Simulation summary

Calculations on Zn2SnMg2Te5 in No. 44 with DFT (r2SCAN) (remark: without LO-TO splitting) yield a highest-frequency Γ mode without LO–TO splitting of 276 cm⁻¹. With GFN1-xTB (tight binding), we obtain for MgPb3Se4 in No. 166 a C44 of 50.21 GPa, a VRH Poisson's ratio of 0.330, a longitudinal sound velocity v_l (polycrystalline) of 3.877 km/s, a shear sound speed (polycrystalline) of 1.955 km/s and a Debye temperature from elastic wave velocities of 224.8 K.